* FeCo2Pd [P3m1, trigonal]: PET-OMat-S (machine-learned potential) (remark: without LO-TO splitting) top zone-centre optical mode 261 1/cm